According to DFT-r2SCAN, a carbon substitutional on oxygen next to a lutetium substitutional on hafnium in monoclinic hafnia (charge +3, on the O site with 3 Hf at 2.04 to 2.14 Å, atom: C with 2 O at 1.32 to 1.33 Å and 2 Hf at 2.39 to 2.65 Å, part of the defect) has a Bader charge of C (ground state) of 1.16 e.

At the ωB97X-D3(BJ) level, the gas-phase abstraction Sc(acac)3 + CH3 → Sc(CH3C(O)CHC(CH2)O)(acac)2 + CH4 (acac: acetylacetonate) shows an activation entropy at 298 K and 1 bar (from separated reactants, doublet path) of -137.3 J/(mol K) and a zero-point contribution to the activation enthalpy (from separated reactants, doublet path) of -1.7 kJ/mol.

At the DFT-r2SCAN level, a Zn atom (bonded to 4 O; 3.96 Å from the defect) at an O vacancy with one H 2.5 Å away (charge -1; as H on metal; the missing O was bonded to 2 In, 1 Ga and 1 Zn; the metals nearest to the vacant site are In at 1.8 Å, In at 1.9 Å, In at 2.7 Å, In at 3.3 Å and Ga at 3.6 Å) in amorphous In-Ga-Zn oxide (In:Ga:Zn = 5:1:3) (remark: such values missed their lab check; a learned potential made the glass; it may ionize in a larger cell; metals trap two of the electrons, and in HSE06 such forms are almost never as stable as charge +1) shows a quadrupole coupling C_Q of ⁶⁷Zn of 13.1 MHz and a field-gradient asymmetry η of 0.73.

According to DFT-r2SCAN, an O atom (bonded to 3 In; 3.19 Å from the defect) at an O vacancy with one H 4.0 Å away (charge -1; as H on metal; the missing O was bonded to 2 In and 1 Ga; the metals nearest to the vacant site are Zn at 1.7 Å, In at 2.0 Å, In at 2.5 Å, Zn at 3.0 Å and Ga at 3.5 Å) in a-InGaZnO₄ cooled at a rate of 270 × 10¹² K/s (remark: not checked against measurements; a learned potential made the glass; it may ionize in a larger cell; metals trap two of the electrons, and in HSE06 such forms are almost never as stable as charge +1; without the cell's charged background, about 0.2 eV higher per unit of positive charge; with the core hole its sign may differ) has an initial-state O 1s binding-energy shift (relative to its element's mean in the defect-free film) of -0.68 eV and an initial-state O 1s binding-energy shift (relative to the same atom without the defect) of -0.11 eV.

According to DFT-HSE06, a magnesium substitutional on hafnium next to a tungsten substitutional on hafnium in HZO in Pc (polar orthorhombic phase, Hf and Zr in alternate (001) planes, charge +1, spin 1/2, about C1 symmetry, nucleus: Hf with 7 O at 2.02 to 2.28 Å, 2.28 Å from the atom with the most spin) (remark: the isotropic part lacks core polarization) has a principal ¹⁷⁷Hf hyperfine value (smallest in size) of -13.4 MHz, a principal ¹⁷⁷Hf hyperfine value (middle in size) of -14.3 MHz and a principal ¹⁷⁷Hf hyperfine value (largest in size) of -16.4 MHz.

According to DFT-HSE06, an arsenic substitutional on germanium next to an arsenic substitutional on germanium in tetragonal germania (global-minimum configuration found for each charge state) (remark: not checked against measurements) has a relaxation volume (charge 0) of 9.0 Å³, a slope of the formation energy with tensile biaxial strain in the (001) plane (charge 0) of -121 meV/% and a slope of the formation energy with tensile strain under uniaxial stress along [100] (charge 0) of -33 meV/%.

According to DFT-PBEsol, a single Zn atom adsorbed on monolayer MoSe₂ (remark: the same calculation in r2SCAN+rVV10 missed its lab check on barriers) has a hopping diffusion barrier in the easiest direction of 0.047 eV.

At the DD-PBE0 on HSE06 geometries level, a tin substitutional on silicon next to the sodium interstitial in quartz (silica) in P3₂21 (charge 0, spin 1/2, about C1 symmetry, nucleus: O with 1 Si at 1.59 Å, 1 Sn at 2.03 Å and 1 Na at 2.19 Å, 2.03 Å from the atom with the most spin) shows an isotropic ¹⁷O hyperfine coupling a of -22.4 MHz, an axial ¹⁷O hyperfine coupling b (A∥ = a + 2b) of -4.17 MHz, a quadrupole coupling eQVzz/h of ¹⁷O of -5.16 MHz and a net spin on the atom (in its Voronoi cell) of 0.025 electrons.

At the HSE06 on r2SCAN geometries level, an O atom (bonded to 3 In and 1 Zn at 1.99 to 2.29 Å) in non-crystalline In–Ga–Zn oxide with [In]:[Ga]:[Zn] = 2:1:3 (non-defective cell, melt-quench realization 4) (remark: such values missed their lab check; a learned potential made the glass) shows a quadrupole coupling C_Q of ¹⁷O of 2.67 MHz.

At the RPBE level, Re diffusion along the (11-21)[1-100] symmetric tilt grain boundary in hcp Ru (remark: the same calculation in r2SCAN missed its lab check) shows an energy of the substitutional Re above the most stable state of Re there of 0.00 eV and an energy of the pair of substitutional Re and a vacancy on Ru sites above the most stable state of Re there of 1.77 eV.

At the binary-encounter-Bethe (BEB) theory on G0W0 levels//ωB97X-D3(BJ) level, gaseous CHF2CF2CHF2 (name: 1,1,2,2,3,3-hexafluoropropane) (remark: not checked against measurements) shows a total electron-impact ionization cross section at 200 eV of 11.1 Å², a total electron-impact ionization cross section at 500 eV of 7.39 Å² and a total electron-impact ionization cross section at 1000 eV of 4.71 Å².

According to DFT (LDA), m-phase (P21/c) HfO₂ containing 12.5 at.% La on a cation basis and compensating V_O on 3.12% of the O sites, with La successively filling adjacent cation planes parallel to (001) of the polar phase (no applied stress or strain, modeled with a Hf₂₈La₄O₆₂ cell) (remark: not checked against measurements) has a shortest edge of the pseudocubic cell of 5.102 Å, a middle edge of the pseudocubic cell of 5.185 Å and a longest edge of the pseudocubic cell of 5.271 Å.

According to ωB97X-D3(BJ), gaseous As(OH)(OiPr)2 (name: hydroxydiisopropoxyarsine) has a zero-point energy of 5.783 eV.

According to r2SCAN ΔSCF, the metal atom (of those within 4 Å) whose 1s level changes most at an O vacancy (charge +2) in amorphous In₂O₃ (remark: not checked against measurements; a learned potential made the glass; without the cell's charged background, about 0.2 eV higher per unit of positive charge; some sites aren't minima in HSE06; some sites include a lasting rearrangement of the glass) has a core-level In 3d binding-energy shift (relative to its element's mean in the defect-free film, mean over 29 sites where that is In) of 0.36 eV, a core-level In 3d binding-energy shift (relative to its element's mean in the defect-free film, lowest of 29 sites where that is In) of -0.17 eV, a core-level In 3d binding-energy shift (relative to its element's mean in the defect-free film, highest of 29 sites where that is In) of 0.81 eV, a core-level In 3d binding-energy shift (relative to its element's mean in the defect-free film, mean over the 6 sites where it's bonded to 4 O) of 0.43 eV and a core-level In 3d binding-energy shift (relative to its element's mean in the defect-free film, mean over the 21 sites where it's bonded to 5 O) of 0.33 eV.

At the ωB97M-V/C-PCM//B3LYP-D4 level, the Sn–O bond-breaking step in the wet etching of SnO₂ (modeled by the Sn(OH)₃-OSn(OH)₃ cluster) by CH3COOH(aq) (3 additional explicit water molecules, 1 M etchant, pathway in which the metal first binds the incoming group) (remark: this method missed its lab check; includes the metal's uptake of water; the metal may hold too few waters; forms with a further bridge, which can be much lower, were left out) shows a Gibbs energy of the reactant complex relative to the separated reactants (25 °C) of -90.9 kJ/mol, a Gibbs energy of the first transition state relative to the separated reactants (Sn-O forms, 25 °C) of -74.6 kJ/mol, a Gibbs energy of the intermediate relative to the separated reactants (with the bond whole and a new group other than water on the metal, 25 °C) of -116.3 kJ/mol, a Gibbs energy of the second transition state relative to the separated reactants (Sn-O breaks and H transfer, 25 °C) of -68.1 kJ/mol and a Gibbs energy of the product complex relative to the separated reactants (25 °C) of -101.2 kJ/mol.

According to RPBE//rev-vdW-DF2, cyclo[C(CH₂CH₃)CH₂CH₂CH₂CH]* + * → cyclo[C(CH₂CH₃)CH₂CH₂CHCH]* + H* over Rh(100) (remark: the reactant is unbound in this method, so this means little) has an activation barrier from the adsorbed reactant of 0.35 eV.

At the HISS level, Mg on Zn's site next to a vacancy of O in wurtzite ZnO in P63mc (net spin 0 μB at charge +2 and 1 μB at charge +1) (remark: one charge is never the lowest (negative U); the pair isn't bound at some charges; such values missed their lab check) shows a vertical photoionization energy (electron release from charge +1) of 2.22 eV and a vertical emission energy if radiative (hole capture at charge +1) of 1.24 eV.

According to r2SCAN+rVV10, the band of the skeletal bend at CH bonded to two C and two Ta (mixed with the skeletal bend at Ta bonded to two C and 10 Ta; the higher in wavenumber of 2 such; one mode per cell) at the reacting site after the step RuCp2 → Ru(C5H5)* + C5H5* on bare Ta(110) (1.2 nm² cell) (remark: not checked against measurements; the product may have lower forms) has an infrared intensity (per cell, field normal to the surface) of 0.0 km/mol.

At the DFT-r2SCAN level, one sulfur atom introduced into the amorphous Ta₄N₅ structure (in one cell, at the highest saddle of the easiest endless path, with nearby atoms N 1.96, Ta 2.40, Ta 2.46, Ta 2.47, Ta 2.76 Å away, without zero-point energy) (remark: not checked against measurements; for H in metallic glasses such barriers are mostly above the measured ones; a learned potential made the glass) shows an activation energy of permeation (per atom, from triplet S2 gas) of 2.49 eV.

According to TASK on r2SCAN geometries, V-substituted β-Ga₂O₃ (C2/m, V on Ga sites, V/(V+Ga) = 4.17 at.%, 1.6×10²¹ cm⁻³) (ordered neutral dopants, site CN = 6 (O neighbors), undoped-host lattice (r2SCAN), site sym. m, w/o SOC) (remark: not checked against measurements) has a shift of the valence band edge on doping (aligned at the host's cores) of -0.014 eV, a spectral weight kept by the valence band edge of 99 %, a share of the valence band edge on V of 0.1 %, a spin splitting of the valence band edge (minority minus majority) of -0.007 eV, a shift of the conduction band edge on doping (aligned at the host's cores) of 0.117 eV and a spectral weight kept by the conduction band edge of 97 %.

According to HSE06 ΔSCF on r2SCAN+rVV10 geometries, a C atom (bonded to 2 H, C and Zn, and to Al of the surface) of intact adsorbed ZnEt2 on bare amorphous Al₂O₃ substrate (adsorption density 0.90 nm⁻²) (remark: its lab check passed, but had no case like this; one small patch, and a learned potential made the glass; at best metastable, as a reacted form is lower; a bond of the surface opens) has a core-level C 1s binding energy (from the vacuum level of the adsorbate-free surface, calibrated to one measured line) of 289.80 eV.

According to DFT-r2SCAN, a Zn atom (bonded to 4 O at 1.94 to 2.15 Å) in amorphous In-Zn oxide (In:Zn = 1:2) (defect-free, quenched sample 4) (remark: such values missed their lab check; a learned potential made the glass) has a quadrupole coupling C_Q of ⁶⁷Zn of -26.2 MHz and a field-gradient asymmetry η of 0.24.

At the DFT-r2SCAN level, C on Ga's site with added H near the interface of Si3N4 on the polar faces of GaN (0.5 Å into the GaN from interface 1, the Ga face, (0001), of GaN against Si3N4) (remark: one site in one model; a metastable level in HSE06; includes a wider rearrangement of the stack; the same calculation in HSE06 missed its lab check) shows a transition level above valence band of GaN (+2/+1) of 1.71 eV and a transition level above valence band of GaN (+1/0) of 1.59 eV.

At the optB88-vdW on rev-vdW-DF2 geometries level, an ordered monolayer of the amine C18H39N (R-NH2 → RNH2*, R = octadecyl) on bare CoSi2(111), ending in a Si-Co-Si trilayer (4.1 molecules per nm², 2 per cell) (remark: this kind of calculation missed its lab check; such changes were mostly too negative; noisy by about 0.05 eV; not every molecule is bonded to the surface) shows a change in work function on coating of -2.42 eV.

According to HSE06-D3(BJ)//r2SCAN+rVV10, the etch step CF4(g) → CF3 (on 1 P) + F (on 1 In) (CF4 breaking its C-F bond) on bare InP(110) (1.47 nm² cell) (remark: not checked against measurements) has an activation barrier (from the adsorbed state) of 2.84 eV, a transition-state energy (relative to the separated reactants) of 2.65 eV, a reverse barrier of 2.99 eV and an overall barrier (largest rise from any state to a later one) of 2.84 eV.

According to HSE06 on r2SCAN geometries, an O atom (bonded to 1 In and 2 Zn; 2.68 Å from the defect) at interstitial H (charge -1; as H on metal; nearest metals Zn at 1.8 Å, In at 2.0 Å, Zn at 2.6 Å, Ga at 2.8 Å and Ga at 2.9 Å) in amorphous In-Ga-Zn oxide (In:Ga:Zn = 1:3:2) (remark: such values missed their lab check; a learned potential made the glass; usually not the lowest form at this charge) has a quadrupole coupling C_Q of ¹⁷O of -4.24 MHz.

At the rev-vdW-DF2 level, SiHCl3 adsorbed on Si-terminated MnP-type RhSi(011) (axes b < a < c) precovered with 3.8 PF3 per nm² (cell cross-section 1.58 nm^2) (remark: this method missed its lab check on clean surfaces; it binds differently on the clean surface) shows a change in adsorption energy from the clean surface (positive if weaker) of 0.10 eV.

At the RPBE//rev-vdW-DF2 level, the elementary step *Hf(NH₂)Br₄ → *Hf(HBr)(NH)Br₃ on the Hf/N-terminated (100) surface of HfN shows an activation barrier from the adsorbed reactant of 1.74 eV.

At the ωB97M-V/SMD//B3LYP-D4 level, the second transition state in the aqueous cleavage of the Si-C bond of SiF3-CH2NH2 (a cluster model of a low-k film, as made or after a plasma) by OH⁻ (3 further explicit waters, etchant at 1 mol/L, associative path; at this point: Si-O forms and H transfer) shows a Si-C Wiberg bond order (bond to the leaving group) of 0.69, an intrinsic atomic orbital charge on the central Si of 1.88 e, an intrinsic atomic orbital charge on the leaving C of -0.57 e and a Si-O Wiberg bond order (forming bond) of 0.14.

At the r2SCAN molecular dynamics level, the recoil ejection of GeCl from the surface of Cl-terminated Ge(100)-(2×1) (one Cl per dimer atom) (kick 25° from the outward normal at a random open azimuth to the group GeCl as a whole, which has 3 Ge-Ge bonds to the surface and whose Ge lies 2.03 Å below the highest atom, 1.28 nm² cell at 0 K, one trajectory after a recoil of 6.356 eV, the departing fragment being the kicked atoms with any ligands that hung on them, less any that have broken away) shows a greatest force pulling the departing fragment back of 3.20 eV/Å and a rise of the departing fragment at the greatest force of 0.86 Å.

According to DFT-r2SCAN, the 18 In atoms in amorphous In-Zn-O with In:Zn = 1:3 (non-defective cell, melt-quench realization 7) (remark: such values missed their lab check, which had only other elements; a learned potential made the glass) has a mean size of the quadrupole coupling C_Q of ¹¹⁵In (over all) of 183 MHz, a mean size of the quadrupole coupling C_Q of ¹¹⁵In (over the 10 bonded to 5 O) of 186 MHz and a mean size of the quadrupole coupling C_Q of ¹¹⁵In (over the 7 bonded to 6 O) of 179 MHz.

At the DFT-r2SCAN level, an O atom (bonded to 2 Ga and 1 Zn; 3.32 Å from the defect) at interstitial H (charge +1; as a hydroxyl; nearest metals Zn at 2.4 Å, In at 2.5 Å, Zn at 2.5 Å, Ga at 2.6 Å and Zn at 2.7 Å) in amorphous In-Ga-Zn oxide (In:Ga:Zn = 3:2:1) (remark: not checked against measurements; a learned potential made the glass; without the cell's charged background, about 0.2 eV higher per unit of positive charge; with the core hole its sign may differ) shows an initial-state O 1s binding-energy shift (relative to its element's mean in the defect-free film) of 0.25 eV and an initial-state O 1s binding-energy shift (relative to the same atom without the defect) of 0.12 eV.